Compound & Space group & Theory & Result \\
\hline
GaPd$_2$Sr$_5$ & I4/mcm & r2SCAN meta-GGA & d$_{NN}$(Pd–Pd) 2.78 Å; first-neighbor distance r(Sr–Pd) 3.23 Å; first-neighbor distance r(Sr–Ga) 3.50 Å \\
Sc$_3$TiZr & Amm2 & r2SCAN meta-GGA & first-neighbor distance r(Sc–Ti) 2.84 Å; d$_{NN}$(Sc–Sc) 3.05 Å; first-neighbor distance r(Zr–Ti) 3.06 Å \\